crystal & space group & system & theory & remark & result \\
\hline
Cd₄In₆Sb₁₂Te & I4̄3m & - & r2SCAN & - & formation energy -0.1 eV per atom \\
Y₂Rh₂O₇ & Fd3̄m & - & revTPSS & - & theoretical band gap 0.0 eV \\
Zn₂W₃O₈ & P6₃mc & - & HSE06 & - & theoretical least direct gap 3.12 eV; theoretical band gap with spin-orbit coupling 2.97 eV; density 9.33 g/cm³; energy above competing phases -23 meV/atom \\
Sc2CS & R-3m & (10-14) surface & r2SCAN & - & surface energy 1.0 J/m² \\
CoAl(BO₃)₂ & P2₁/c & temperature: 300, grain: 20 & r2SCAN & - & lattice thermal conductivity in its best direction at 300 K by the Boltzmann equation in r2SCAN 45.23 W/(m K); mean lattice thermal conductivity with one isotope of each element at 300 K by the Boltzmann equation in r2SCAN 42.43 W/(m K); share of the heat-carrying phonons' scattering that is by four-phonon collisions at 300 K by the Boltzmann equation in r2SCAN 2.0 %; free path beyond which half of the heat is carried at 300 K by the Boltzmann equation in r2SCAN 70.6 nm; lattice thermal conductivity along a at 300 K by the Boltzmann equation in r2SCAN 36.96 W/(m K); lattice thermal conductivity along b at 300 K by the Boltzmann equation in r2SCAN 45.23 W/(m K) \\
AsTe3 & R-3m & - & r²SCAN+rVV10 & - & net magnetic moment 0.0 μB per atom \\
ZrNb₂Be₂Ge₂ & Immm & - & PBEsol & - & bulk modulus 167 GPa \\
La2Ti2O7 & P21 & - & r²SCAN, of the electrons alone, at long wavelengths & - & birefringence 0.110; refractive index 2.273 \\
DyMgSn & I4/mmm & - & anisotropic Eliashberg theory in r²SCAN & - & superconducting temperature by anisotropic Eliashberg theory in r2SCAN 0.0 K \\
DyTaB4 & P6/mmm & (10-12) surface & r2SCAN & - & surface energy 2.6 J/m² \\
Mg₃VS₄ & P6₃/mmc & (112̄0) slab & r²SCAN+rVV10 & - & surface energy 1.3 J/m² \\
AgPbF3 & Pnma & - & r²SCAN+rVV10 & - & formation energy -1.9 eV per atom \\
PbTaO₃F & P2₁/c & temperature: 300 & r2SCAN & - & lattice thermal conductivity in its best direction at 300 K by the Boltzmann equation in r2SCAN 0.94 W/(m K); mean lattice thermal conductivity with one isotope of each element at 300 K by the Boltzmann equation in r2SCAN 0.87 W/(m K); share of the heat-carrying phonons' scattering that is by four-phonon collisions at 300 K by the Boltzmann equation in r2SCAN 16.0 %; free path beyond which half of the heat is carried at 300 K by the Boltzmann equation in r2SCAN 5.7 nm; lattice thermal conductivity along a at 300 K by the Boltzmann equation in r2SCAN 0.80 W/(m K); lattice thermal conductivity along b at 300 K by the Boltzmann equation in r2SCAN 0.89 W/(m K) \\
Ag2CuO4 & P-1 & - & r²SCAN+U & - & density 6.16 g/cm³; energy above competing phases 84 meV/atom; states at Fermi level 0.33 per eV per atom \\
GdAu₃O₆ & R3̄ & (213̄1) slab & r2SCAN & may be polar & surface energy 1.2 J/m² \\
TiTa₃CoOs₃Sb₄ & R3m & - & r2SCAN & - & shear modulus 82 GPa; Young's modulus 215 GPa \\